Calculated properties

aqueous oxidation of the Ge-Ge bond of GeH2(GeH3)-GeH3 (a cluster model of germanium) by peracetic acid with HF, 1 mol dm⁻³ preassociated etchant, 3 further water molecules treated explicitly, oxidation in one elementary step | ωB97M-V/SMD//B3LYP-D4 (remark: this method missed its lab check) | electronic energy of the reactant complex relative to the separated reactants -23.5 kJ/mol | electronic energy of the product complex relative to the separated reactants -409.3 kJ/mol
aqueous H$_2$O$_2$ oxidation of the Si-Ge bond in a Si(OSiH$_3$)$_3$-GeH$_3$ cluster representing SiGe with a native oxide layer, 1 M etchant, +3 explicit H2O, multi-step oxidation | ωB97M-V/SMD//B3LYP-D4 (remark: this method missed its lab check) | electronic energy of the reactant complex relative to the separated reactants -32.4 kJ/mol | electronic energy of the first transition state relative to the separated reactants (Si-O forms and 4 H transfers) 31.8 kJ/mol | electronic energy of the intermediate relative to the separated reactants (adduct) 29.9 kJ/mol | electronic energy of the second transition state relative to the separated reactants (Ge-O forms, Si-Ge breaks, O-O breaks and 2 H transfers) 49.9 kJ/mol | electronic energy of the product complex relative to the separated reactants -511.9 kJ/mol
the aqueous cleavage of the Si-Ge bond of Si(OSiH3)3-GeH3 (a cluster model of SiGe under its native oxide) by HF2⁻, 3 further explicit waters, etchant at 1 mol/L, associative path | ωB97M-V/SMD//B3LYP-D4 (remark: this method missed its lab check) | electronic energy of the reactant complex relative to the separated reactants -28.3 kJ/mol | electronic energy of the first transition state relative to the separated reactants (Si-F forms) -29.6 kJ/mol | electronic energy of the first intermediate relative to the separated reactants (adduct) -39.5 kJ/mol | electronic energy of the second transition state relative to the separated reactants (Si-Ge breaks) -17.5 kJ/mol | electronic energy of the second intermediate relative to the separated reactants (with the bond broken and a new group on the center) -38.4 kJ/mol | electronic energy of the third transition state relative to the separated reactants (2 H transfers) -29.7 kJ/mol
reaction of water with Si(OH)$_3$–CH$_2$SiH$_3$ (model compound for SiC or SiCO) that cleaves the Si–C linkage in aqueous solution, extra explicit H2O: 3, medium: pure water, mechanism: associative | ωB97M-V/SMD//B3LYP-D4 (remark: this method missed its lab check) | electronic energy of the reactant complex relative to the separated reactants -42.8 kJ/mol | electronic energy of the first transition state relative to the separated reactants (Si-O forms and 2 H transfers) 49.7 kJ/mol | electronic energy of the intermediate relative to the separated reactants (adduct) 44.5 kJ/mol | electronic energy of the second transition state relative to the separated reactants (Si-C breaks and 2 H transfers) 130.8 kJ/mol | electronic energy of the product complex relative to the separated reactants -116.1 kJ/mol